At the HSE06 on r²SCAN geometries level, Si₃Ge:Te (P-4m2, 12.5% of Ge sites, [Te] = 1.5×10²¹ cm⁻³) (chemically ordered alloy, periodic neutral impurities, r2SCAN lattice of the undoped host, spin-orbit coupling neglected) (remark: this method missed its lab check; the sampled k-points may miss some valleys) shows a m*_opt (undoped host + jellium, same electron concentration) of 0.422 mₑ and an unscreened plasma energy ħω_p of the undoped host at the same electron density in jellium of 3.14 eV.
According to r²SCAN+rVV10, the reaction Ru(EtCp)2 → C14H17Ru* + H* (by C-H scission; Ru(EtCp)2 = bis(ethylcyclopentadienyl)ruthenium) at a full inhibitor layer of aniline (bound by aniline → C6H6N* + ½ H2; 5.4 per nm²), less one molecule per cell, on bare (111) face of copper (supercell area of 1.48 nm²) (remark: not checked against measurements) has an ETS − E(separated reactants) of 1.58 eV, an activation energy Ea referenced to the adsorbed state of 2.25 eV, a shift of the transition-state energy by the inhibitor, inhibited less uninhibited surface, each at its best site of 1.62 eV and a reaction energy before product desorption, relative to the separated reactants of 1.15 eV.